When LiCo2O4 [Fd-3m] is calculated with r2SCAN, the largest atomic magnetic moment is 0.37 μ_B, the saturation magnetization is 0.19 T and the unsigned degree of spin polarisation at E_F is 100 %.

When Rb2YbPt6 [R-3m] is calculated with r2SCAN, the largest atomic magnetic moment is 0.55 μ_B, the saturation magnetization is 0.09 T, the unsigned degree of spin polarisation at E_F is 77 % and the lowest energy among non-FM spin configurations, referenced to FM is 141 meV per magnetic atom.